{"compound": "GaN", "system": "vacancy–Sn complex (V_Ga–Sn_Ga), charge -1, spin 1/2, about C1 symmetry, nucleus: N with 4 Ga at 1.94 to 1.96 Å, 2.97 Å from the atom with the most spin, the higher in isotropic coupling's size of 2 such", "method": "r2SCAN on HSE06 geometries", "¹⁴N nuclear quadrupole coupling constant [MHz]": -0.06, "Voronoi spin population of the atom [electrons]": 0.040}
{"compound": "beta-Si3N4", "system": "Ti substituting for Si (Ti_Si), charge -1, spin 1/2, about Cs symmetry, nucleus: N with 2 Si at 1.67 Å and 1 Ti at 1.94 Å, 1.94 Å from the atom with the most spin", "method": "r2SCAN on HSE06 geometries", "¹⁴N nuclear quadrupole coupling constant [MHz]": 1.25, "Voronoi spin population of the atom [electrons]": 0.011}